1. MoO2(C2H4)I adsorbed on Mo(110): rev-vdW-DF2 shortest bond from adsorbate Mo to surface Mo 2.51 Å, nearest surface Mo distance from adsorbate C 2.21 Å, nearest surface Mo distance from adsorbate H 2.03 Å, nearest surface Mo distance from adsorbate I 2.92 Å, nearest surface Mo distance from adsorbate O 2.09 Å, length of the Mo–C bond in the adsorbed state 2.38 Å